Calculated properties

* trigonal silver calcium yttrium fluoride (AgCaYF₆) in No. 143: r²SCAN shear modulus (Hill average) 40.01 GPa, Young's modulus (Hill average) 105.4 GPa, elastic constant C11 141.9 GPa, elastic constant C12 73.30 GPa, elastic constant C13 66.88 GPa
* tetragonal yttrium molybdenum oxide (Y₂MoO₂) in No. 139: HSE (remark: not the ground state; doubtful) spin polarisation near the Fermi level -64.49 %